LiSnBr3 (R3c, #161) was studied in r2SCAN meta-GGA, where its r2SCAN electronic dielectric constant equals 4.36. Rb2AgCl3 (Pnma, #62) was studied in r2SCAN meta-GGA, where its r2SCAN electronic dielectric constant equals 2.73. CdI2-type MgI2 was studied in r2SCAN meta-GGA, where its r2SCAN electronic dielectric constant equals 3.95. Within r2SCAN meta-GGA, PbMg2I6 (P-3m1, #164) is found to have a r2SCAN electronic dielectric constant of 4.58. Within r2SCAN meta-GGA, orthorhombic Pb2MgWO6 is found to have a r2SCAN electronic dielectric constant of 5.42. LiBeSi3N5 (P21, #4) was studied in r2SCAN meta-GGA, where its r2SCAN electronic dielectric constant equals 4.19. Within r2SCAN meta-GGA, KCl3 (Pnma, #62) is found to have a r2SCAN electronic dielectric constant of 3.20. Within r2SCAN meta-GGA, O3-NaScO2 (R-3m, #166) is found to have a r2SCAN electronic dielectric constant of 3.56. Zn5TeSe4 (R3m, #160) was studied in r2SCAN meta-GGA, where its r2SCAN electronic dielectric constant equals 6.76. Within r2SCAN meta-GGA, TlMgCl3 (Pnma, #62) is found to have a r2SCAN electronic dielectric constant of 3.56. Na4Sn2Si3O12 (R-3c, #167) was studied in r2SCAN meta-GGA, where its r2SCAN electronic dielectric constant equals 2.75. Li4ZnBeO4 (I-42m, #121) was studied in r2SCAN meta-GGA, where its r2SCAN electronic dielectric constant equals 3.10. Within r2SCAN meta-GGA, RbBa3(N3)Te3 (P2/m, #10) is found to have a r2SCAN electronic dielectric constant of 4.37. Li2Si2O5 (Pbcn, #60) was studied in r2SCAN meta-GGA, where its r2SCAN electronic dielectric constant equals 2.45. Within r2SCAN meta-GGA, SrPbTi2O6 (R3) is found to have a r2SCAN electronic dielectric constant of 6.07. Within r2SCAN meta-GGA, sinhalite (MgAlBO4) is found to have a r2SCAN electronic dielectric constant of 2.82.